Simulation summary

We ran HSE06 on r²SCAN geometries on S on O's site at the I1 stacking fault on (0001) in ZnO [P63mc] (charge 0) (remark: not checked against measurements) and found that its segregation energy at the site closest to the fault plane (negative = bound) is -0.061 eV and its segregation energy at the lowest-energy site near the fault (negative = bound) is -0.052 eV.
When Sn on Ga's site at the extrinsic stacking fault on (0001) in GaN [P63mc] (charge +1) is calculated with PBEsol on r²SCAN geometries (remark: not checked against measurements), the dopant segregation energy at the site closest to the fault plane, taken from the side of the polar fault with the lower dopant energy, negative values meaning segregation is favored is 0.117 eV and the dopant segregation energy at the most favorable site near the fault, taken from the side of the polar fault with the lower dopant energy, negative values meaning segregation is favored is 0.024 eV.